DFT results

A15 Ta3Ge (Pm-3n) | DFT-PBE | density of states within about 0.4 eV of the Fermi level 0.878 states/eV per atom
InGa5Se4S2 (#8) | DFT (LDA) | theoretical smallest direct gap 0.723 eV